Computed values

cubic Ge (Fd-3m), Ge vacancy at the perfect screw dislocation, Burgers vector 1/2⟨110⟩, line along ⟨110⟩, core structure: glide set, reconstructed with a double period, one defect per 16.1 Å of line
functional: r2SCAN meta-GGA
remark: not checked against measurements
(0/-1) transition level above the bulk valence band maximum for the defect in bulk material: 0.12 eV
(-1/-2) transition level above the bulk valence band maximum for the defect in bulk material: 0.20 eV

hcp Ru
functional: LAK
remark: not checked against measurements
resistivity–mean free path product for transport along a, constant-λ approximation: 5.14 ×10⁻¹⁶ Ω m²
product of bulk resistivity and electron mean free path for current along c, with constant mean free path: 3.78 ×10⁻¹⁶ Ω m²
orientation-averaged ρ₀λ figure of merit in the constant-mean-free-path approximation: 4.59 ×10⁻¹⁶ Ω m²

pristine m-HfO2(-111), ordered monolayer of the thiol C2H6S (R-SH → RS* + H*, R = ethyl, H* on a surface anion), Γ = 2.29 molecules nm⁻², 1/cell
functional: BEEF-vdW on rev-vdW-DF2 geometries
remark: not checked against measurements
energy change per molecule on reaction of the gas with the uncoated surface (negative if energy is released): -1.11 eV

HCOO adsorbed on Rh(111) precovered with 6.0 CO per nm², 1.01 nm² cell
functional: optB88-vdW//rev-vdW-DF2
remark: the same calculation in rev-vdW-DF2 missed its lab check on clean surfaces
formation energy taking H2O(g), CH4(g) and H2(g) as reference states: 0.91 eV
change in adsorption energy relative to the clean surface (positive = weaker binding): -0.07 eV